DFT results

At the r2SCAN+rVV10 level, a substrate-free Hf<sub>0.5</sub>Zr<sub>0.5</sub>O<sub>2</sub> film with a thickness of 6 cation layers, cut parallel to the (100) plane of the polar Pca21 crystal (polar axis ∥ c, alternating Hf/Zr planes, relaxed in-plane cell, as-cut areas, clean, +/− faces from as-cut P) (remark: not checked against measurements; the film left that phase as it relaxed, and what it became depends on the search) shows a mean cation Bader charge in cation layer 1 (counted from the polarization's positive face) of 2.61 e, a mean cation Bader charge in cation layer 2 (counted from the polarization's positive face) of 2.65 e, a mean cation Bader charge in cation layer 3 (counted from the polarization's positive face) of 2.66 e, a mean cation Bader charge in cation layer 4 (counted from the polarization's positive face) of 2.66 e, a mean cation Bader charge in cation layer 5 (counted from the polarization's positive face) of 2.65 e and a mean cation Bader charge in cation layer 6 (counted from the polarization's positive face) of 2.61 e.
According to r2SCAN+rVV10, a freestanding (111)-oriented cubic Fm-3m ZrO<sub>2</sub> thin film with a thickness of 5 cation layers (surface loading of 2 H<sub>2</sub>O for every 45 Å² of each face) (remark: not checked against measurements; the film left that phase as it relaxed, and what it became depends on the search; sensitive to the arrangement of H) has a mean cation Bader charge in cation layer 1 (counted from the face with the higher vacuum level) of 2.67 e, a mean cation Bader charge in cation layer 2 (counted from the face with the higher vacuum level) of 2.68 e, a mean cation Bader charge in cation layer 3 (counted from the face with the higher vacuum level) of 2.69 e, a mean cation Bader charge in cation layer 4 (counted from the face with the higher vacuum level) of 2.69 e and a mean cation Bader charge in cation layer 5 (counted from the face with the higher vacuum level) of 2.67 e.
According to r2SCAN+rVV10, a free-standing (111) film of 2 cation layers cut from monoclinic (P21/c) HfO2 (with 4 H2O taken up on each face per 49 Å² cell) (remark: not checked against measurements) has a mean cation Bader charge in cation layer 1 (counted from the surface, mean of both faces) of 2.66 e.
At the r2SCAN+rVV10 level, the 10-cation-layer free-standing (11-20) slab of hexagonal wurtzite ZnO (P63mc) (surface loading of 1 HF for every 29 Å² of each face) (remark: not checked against measurements) shows a mean cation Bader charge in cation layer 1 (counted from the surface, mean of both faces) of 1.29 e, a mean cation Bader charge in cation layer 2 (counted from the surface, mean of both faces) of 1.27 e, a mean cation Bader charge in cation layer 3 (counted from the surface, mean of both faces) of 1.27 e, a mean cation Bader charge in cation layer 4 (counted from the surface, mean of both faces) of 1.27 e and a mean cation Bader charge in cation layer 5 (counted from the surface, mean of both faces) of 1.27 e.
At the r2SCAN+rVV10 level, a free-standing (101)-oriented anatase TiO<sub>2</sub> film (I41/amd, 4 cation layers thick) ((2×1) surface cell, 2 extra O in peroxide form per face per 39 Å²) (remark: not checked against measurements) shows a mean cation Bader charge in cation layer 1 (counted from the surface, mean of both faces) of 2.28 e and a mean cation Bader charge in cation layer 2 (counted from the surface, mean of both faces) of 2.36 e.
At the r2SCAN+rVV10 level, a free-standing rock-salt (Fm-3m) MgO(210) slab with 14 cation layers (clean slab) (remark: not checked against measurements) shows a mean cation Bader charge in cation layer 1 (counted from the surface, mean of both faces) of 1.67 e, a mean cation Bader charge in cation layer 2 (counted from the surface, mean of both faces) of 1.66 e, a mean cation Bader charge in cation layer 3 (counted from the surface, mean of both faces) of 1.67 e, a mean cation Bader charge in cation layer 4 (counted from the surface, mean of both faces) of 1.67 e, a mean cation Bader charge in cation layer 5 (counted from the surface, mean of both faces) of 1.67 e and a mean cation Bader charge in cation layer 6 (counted from the surface, mean of both faces) of 1.67 e.
At the r2SCAN+rVV10 level, an unsupported (-201) thin film of β-phase (C2/m) Ga<sub>2</sub>O<sub>3</sub> with a thickness of 6 cation layers (indexed on a 12.2 × 3.0 × 5.8 Å cell, 2×1 cell, with 2 × (O replaced by 2 F) on each face per 45 Å² cell) (remark: not checked against measurements) shows a mean cation Bader charge in cation layer 1 (counted from the surface, mean of both faces) of 2.01 e, a mean cation Bader charge in cation layer 2 (counted from the surface, mean of both faces) of 1.97 e and a mean cation Bader charge in cation layer 3 (counted from the surface, mean of both faces) of 1.95 e.